Computed values

compound	symmetry	case	method	remark	result
barium copper chromium telluride BaCuCrTe₃	P2₁/m, no. 11	-	r2SCAN+rVV10	-	calculated energy separation between the highest filled and lowest empty states 0.000 eV
Hf-Cr-Ru-Al compound HfCrRuAl	F-43m, no. 216	Mo on the Cr site (Mo_Cr), 1/8 substitution	CAM-B3LYP	doubtful: the moment doesn't fit the electron count, so bands are partly filled on this k-mesh	calculated energy separation between the highest filled and lowest empty states 0.000 eV; total magnetic moment per cell 23.25 Bohr magnetons; maximum atom-resolved spin moment 3.439 Bohr magnetons